## YGaCO (space group R-3m), uniaxial [1-100] strain of -1.5%
CHGNet 0.3.0 (machine-learned potential) results
average volume per atom: 14.0 Å³ per atom

## BaPtAs2 (space group Cmcm)
r2SCAN results
average volume per atom: 23.5 Å³ per atom

## LaMgZn2 (space group Amm2)
PBEsol results
average volume per atom: 22.5 Å³ per atom

## MgBiSbF12 (space group P1), (001)-plane biaxial strain: +3%
rVV10 results
average volume per atom: 14.2 Å³ per atom